{"compound": "dissociation step *CH₂CH → *CH₂ + *CH on the (0001) facet of Ru", "method": "r2SCAN+rVV10//rev-vdW-DF2", "remark": "not checked against measurements", "reaction energy at infinite separation of the adsorbed species [eV]": -0.46}
{"compound": "surface reaction TiI₄(ads) + SiH₃(ads) → TiI₃(ads) + SiH₃I(ads) on Si-terminated C54 TiSi₂(111)", "method": "rev-vdW-DF2", "remark": "this method puts whole depositions too far uphill; a pose with a barely broken bond is lower", "reaction energy at infinite separation of the adsorbed species [eV]": 0.04}
{"compound": "amorphous HfO₂ with 6.7 OH/nm²", "system": "reaction [C4H9S]* + MoO2Cl2 → Cl* + [C4H9S]MoO2Cl at a full inhibitor layer of butanethiol (bound by BuSH + OH* → C4H9S* + H2O; 3.3 per nm²), 1.19 nm² of surface per supercell", "method": "r2SCAN+rVV10", "remark": "not checked against measurements; in the adsorbed product the ligand only bridges to the surface; one patch of a glass that a learned potential made", "ΔE, separated reactants → adsorbed products [eV]": -0.76}
{"compound": "surface reaction CH₂CHCHCH₂(ads) + O(ads) → CH₂CHCCH₂(ads) + OH(ads) on Ir(211)", "method": "optB88-vdW//rev-vdW-DF2", "remark": "not checked against measurements", "reaction energy at infinite separation of the adsorbed species [eV]": 0.54}
{"compound": "bare W(110) slab", "system": "reaction [S]* + MoO2Cl2 → Cl* + [S]MoO2Cl* at a full inhibitor layer of butanethiol (bound by BuSH → C4H9* + S* + ½ H2; 2.7 per nm²), 1.48 nm² of surface per supercell", "method": "rev-vdW-DF2//r2SCAN+rVV10", "remark": "not checked against measurements", "ΔE, separated reactants → adsorbed products [eV]": -0.62, "reaction energy from the separated reactants to the separated products [eV]": 3.56}
{"compound": "the reaction cyclo[C(CH2CH3)(O)CCHCHCHCH]* → cyclo[C(CH2CH3)(O)CCCHCHCH]* + H* on Mo(321)", "method": "r2SCAN+rVV10//rev-vdW-DF2", "remark": "not checked against measurements", "reaction energy at infinite separation of the adsorbed species [eV]": -0.81}
{"compound": "dissociation of adsorbed CH₃CH into adsorbed CH₂CH and adsorbed H on the Ru/Si-terminated (110) surface of CsCl-type RuSi", "method": "rev-vdW-DF2", "remark": "not checked against measurements", "reaction energy at infinite separation of the adsorbed species [eV]": -0.16}
{"compound": "the reaction SiH2I2* → SiHI2* + H* on Si-terminated TaSi2(10-12)", "method": "optB88-vdW//rev-vdW-DF2", "remark": "not checked against measurements", "reaction energy at infinite separation of the adsorbed species [eV]": -0.41}
{"compound": "reaction Ir(EtCp)(cod)* → Ir(cyclo[C(CHCH3)CHCHCHCH])(cod)* + H* on Si-terminated IrSi(011) (axes b < a < c)", "system": "cod: 1,5-cyclooctadiene", "method": "RPBE//rev-vdW-DF2", "remark": "this method puts whole depositions too far uphill", "reaction energy at infinite separation of the adsorbed species [eV]": -0.43}
{"compound": "2×1-reconstructed Si(001), otherwise H-terminated", "system": "reaction SiCl2(g) → SiCl2* (addition to dangling bonds; the Si atom bridges the two sites) at the two atoms of one dimer (bare Si and bare Si), slab model with a 2.36 nm² lateral cell", "method": "RPBE//r2SCAN+rVV10", "remark": "not checked against measurements", "reaction energy with the separated reactants as the zero of energy, to the product [eV]": -1.85}
{"compound": "the reaction H2* → 2 H* on Rh(111) precovered with 1.3 (Cp) per nm²", "system": "1.57 nm² cell", "method": "optB88-vdW//rev-vdW-DF2", "remark": "not checked against measurements; it may split as it lands", "reaction energy at infinite separation of the adsorbed species [eV]": -0.60}
{"compound": "surface reaction Al(CH₃)F(a) → AlF(a) + CH₃(a) over Al-terminated TiAl(110) (γ phase)", "method": "RPBE//rev-vdW-DF2", "remark": "this method puts whole depositions too far uphill", "reaction energy at infinite separation of the adsorbed species [eV]": 0.51}